Simulation summary

At the DFT-PBEsol level, TiN (titanium nitride) in Fm-3m, no. 225 (same cell size and shape as ScN) shows an average DOS within approximately ±0.2 eV of the Fermi level of 0.531 states/eV per atom and a Fermi velocity averaged over the Fermi surface of 5.917 10⁵ m/s.

According to DFT-PBEsol, Pt2InP in Pmn21 has a unit-cell parameter a of 3.491 angstrom, a cell length b of 6.462 angstrom, a cell length c of 5.963 angstrom, a D_calc of 13.23 g/cm3, an average nearest-neighbor distance of 2.460 angstrom and a min. P–1NN distance of 2.368 angstrom.

At the DFT-PBE level, C5 Ge2 Si5 in P3m1, no. 156 (remark: doubtful: it includes the strain energy of another functional's geometry) shows a formation energy of 0.82 eV per atom.

At the DFT-PBE level, Cd1 Cl6 Cs2 Sn1 in P4/mmm, no. 123 shows a computed smallest direct gap of 1.639 eV.

At the DFT-PBE level, Hf3Ti4N7 in R-3m (at 4 GPa) shows a unit-cell parameter a of 3.087 angstrom, a cell length c of 52.74 angstrom, a D_calc of 9.441 g/cm3, an average nearest-neighbor distance of 2.173 angstrom, a min. Hf–1NN distance of 2.212 angstrom and a first-shell Hf bond distance (max.) of 2.236 angstrom.

According to PBE+U, Ca3 Co1 Ir1 O6 in C2/c, no. 15 has a unit-cell parameter a of 9.125 angstrom, a cell length b of 9.184 angstrom, a cell length c of 6.507 angstrom and an interaxial angle β in the conventional cell of 90.90 °.

At the DFT-HSE06 level, Cd2 S1 Se1 in P3m1, no. 156 shows a computed E_g of 1.78 eV.

According to PBE+D4, Cd1 Mg1 O4 Zn2 in Cm, no. 8 has a computed smallest direct gap of 0.752 eV.